Computed values

Q: What does PBEsol on r²SCAN geometries give for gallium replacing nitrogen in V₂N (P-31m) (most stable of the symmetry-inequivalent sites, chemical-potential limits from the pure elements or the onset of spontaneous vacancies, other compounds neglected) (remark: not checked against measurements)?
A: The solution energy (V-rich, Ga from bulk Ga) is 3.68 eV and the solution energy (N-rich, Ga from bulk Ga) is 7.05 eV.

Task: estimate the RPBE on r²SCAN geometries result for sodium replacing aluminum in Ru₂Al₃ (I4/mmm) (lowest-energy inequivalent site) (remark: not checked against measurements).
Answer: solution energy (against bulk Na and bulk Al) 3.57 eV

Task: estimate the optB86b-vdW on r²SCAN geometries result for Rh on C's site in Ta2AlC (P63/mmc) (remark: not checked against measurements; the whole cell distorts, so it may depend on the cell's size).
Answer: solution energy (against bulk Rh and diamond) 5.69 eV

Q: What does PBEsol on r²SCAN geometries give for interstitial Zn in amorphous Ta₃₉Al₁₄N₄₇ (starting positions at the largest voids, after relaxation, mean over sites) (remark: not checked against measurements; a learned potential made the glass; the glass settled further at some sites)?
A: The solution energy (against bulk Zn) is 1.63 eV.

Task: estimate the DFT-r2SCAN result for osmium replacing nickel in NiSi₂ (Fm-3m) (remark: not checked against measurements).
Answer: solution energy (against bulk Os and bulk Ni) -0.34 eV

Q: What does DFT-r2SCAN give for palladium at an interstitial site in CoSi₂ (Fm-3m) (remark: not checked against measurements; it pushes an atom of Co off its site)?
A: The solution energy (against bulk Pd) is -0.10 eV.

Q: What does r²SCAN+rVV10 on rescaled r²SCAN geometries give for bromine at an interstitial site in CoSi (P2₁3) (most favorable site, Br coordination: 3 Co + 3 Si, host Co off-lattice, referenced to HBr with H₂ as product) (remark: not checked against measurements; the small cell strains the interstitial, raising its energy)?
A: The solution energy (without zero-point energy) is 11.57 eV and the solution energy (with zero-point energy from r2SCAN) is 11.58 eV.

Q: What does HSE06 on r²SCAN geometries give for an extra Rh atom in amorphous LaAlO3 (charge 0, mean over cells' lowest sites) (remark: not checked against measurements; a learned potential made the glass)?
A: The solution energy (against a free Rh atom) is -2.09 eV.

Task: estimate the DFT-r2SCAN result for osmium replacing aluminum in Mo₃Al (Pm-3n) (rich limits from the elemental reference phases or the onset of spontaneous vacancy formation, neglecting secondary compound phases) (remark: not checked against measurements).
Answer: solution energy (Mo-rich, Os from bulk Os) 0.63 eV and solution energy (Al-rich, Os from bulk Os) 1.65 eV

Q: What does RPBE on r²SCAN geometries give for scandium replacing nickel in Ni₂Si (Pnma) (lowest-energy inequivalent site) (remark: not checked against measurements)?
A: The solution energy (against bulk Sc and bulk Ni) is 0.37 eV.

Task: estimate the optB86b-vdW on r²SCAN geometries result for Sb on Ti's site in TiC (Fm-3m) (remark: not checked against measurements).
Answer: solution energy (against bulk Sb and bulk Ti) 7.10 eV

Task: estimate the RPBE on r²SCAN geometries result for Rh on Mo's site in MoC (P-6m2) (rich limits set by the pure elements or spontaneous vacancies, ignoring other compounds) (remark: not checked against measurements).
Answer: solution energy (Mo-rich, Rh from bulk Rh) 1.74 eV and solution energy (C-rich, Rh from bulk Rh) 1.37 eV

Task: estimate the PBEsol on r²SCAN geometries result for calcium replacing molybdenum in Mo₃Si (Pm-3n) (rich limits from the elemental reference phases or the onset of spontaneous vacancy formation, neglecting secondary compound phases) (remark: not checked against measurements).
Answer: solution energy (Mo-rich, Ca from bulk Ca) 2.70 eV and solution energy (Si-rich, Ca from bulk Ca) 2.21 eV

Q: What does optB86b-vdW on r²SCAN geometries give for Ca on Au's site in AuAl2 (Fm-3m) (remark: not checked against measurements)?
A: The solution energy (against bulk Ca and bulk Au) is 3.30 eV.

Q: What does DFT-r2SCAN give for gold replacing titanium in TiSi₂ (Cmcm) (remark: not checked against measurements)?
A: The solution energy (against bulk Au and bulk Ti) is 4.63 eV.

Task: estimate the PBEsol on r²SCAN geometries result for indium replacing silicon in MoSi₂ (I4/mmm) (remark: not checked against measurements; may not be converged with the cell's size).
Answer: solution energy (against bulk In and bulk Si) 2.36 eV